Simulation summary

Q: What does r²SCAN+rVV10 shifted to the HSE06 gap give for MnAs4S7 (C2/m)?
A: The refractive index at 589 nm (perpendicular to the ab plane) is 3.90, the refractive index at 589 nm (along b) is 5.08 and the refractive index at 589 nm (along a) is 6.38.

Q: What does r²SCAN+U shifted to the HSE06 gap give for V4SrO9 (P4/n)?
A: The refractive index at 589 nm (across c) is 1.89 and the refractive index at 589 nm (along c) is 2.15.

Q: What does r²SCAN+rVV10 shifted to the HSE06 gap give for Rb2AgH3 (Fmmm)?
A: The refractive index at 589 nm (along a) is 1.76, the refractive index at 589 nm (along b) is 1.81 and the refractive index at 589 nm (along c) is 1.79.

Q: What does r²SCAN shifted to the HSE06 gap give for Pr3Si2O8Cl (C2/c)?
A: The refractive index at 589 nm (at 40° from c) is 1.85, the refractive index at 589 nm (along b) is 1.86 and the refractive index at 589 nm (at 32° from a) is 1.88.

Q: What does r²SCAN+rVV10 shifted to the HSE06 gap give for LaNpBr6 (P-6)?
A: The refractive index at 589 nm (across c) is 1.97 and the refractive index at 589 nm (along c) is 2.02.

Q: What does r²SCAN+rVV10 shifted to the HSE06 gap give for C24H38N8O8 (P-1)?
A: The refractive index at 589 nm (at 28° from a) is 1.60, the refractive index at 589 nm (at 12° from b) is 1.70 and the refractive index at 589 nm (at 24° from c) is 1.80.

Task: estimate the r²SCAN+U shifted to the HSE06 gap result for LiFe(SeO4)Cl (P21/m).
Answer: refractive index at 589 nm (along c) 1.80, refractive index at 589 nm (along b) 1.82 and refractive index at 589 nm (along a) 1.87

Q: What does r²SCAN shifted to the HSE06 gap give for PtScF6 (P-1)?
A: The refractive index at 589 nm (at 19° from a) is 1.65, the refractive index at 589 nm (at 21° from c) is 1.66 and the refractive index at 589 nm (at 48° from b) is 1.76.

Task: estimate the r²SCAN+rVV10 shifted to the HSE06 gap result for AlInS3 (Cmc21).
Answer: refractive index at 589 nm (along a) 2.56, refractive index at 589 nm (along b) 2.47 and refractive index at 589 nm (along c) 2.77

Task: estimate the r²SCAN+rVV10 shifted to the HSE06 gap result for HgSr3Br8 (R-3m).
Answer: refractive index at 589 nm (across c) 1.92 and refractive index at 589 nm (along c) 1.89

Q: What does r²SCAN shifted to the HSE06 gap give for PmRhTeO6 (P-31c)?
A: The refractive index at 589 nm (across c) is 2.16 and the refractive index at 589 nm (along c) is 2.01.

Q: What does r²SCAN shifted to the HSE06 gap give for CaAc2RhO6 (P21/c)?
A: The refractive index at 589 nm (at 18° from c) is 1.12, the refractive index at 589 nm (along b) is 1.38 and the refractive index at 589 nm (at 17° from a) is 1.25.

Q: What does r²SCAN+rVV10 shifted to the HSE06 gap give for NpBi2Rb3Te6 (C2/m)?
A: The refractive index at 589 nm (perpendicular to the ab plane) is 2.88, the refractive index at 589 nm (nearly perpendicular to the ac plane) is 3.30 and the refractive index at 589 nm (at 3° from a) is 3.30.

Task: estimate the r²SCAN shifted to the HSE06 gap result for Np2Fr2O7 (C2/m).
Answer: refractive index at 589 nm (along b) 1.89, refractive index at 589 nm (perpendicular to the ab plane) 1.99 and refractive index at 589 nm (along a) 2.04

Task: estimate the r²SCAN shifted to the HSE06 gap result for Sc(BF4)3 (P63/m).
Answer: refractive index at 589 nm (across c) 1.41 and refractive index at 589 nm (along c) 1.42

Task: estimate the r²SCAN shifted to the HSE06 gap result for Pt4SeS3 (P-4m2).
Answer: refractive index at 589 nm (across c) 3.49 and refractive index at 589 nm (along c) 4.50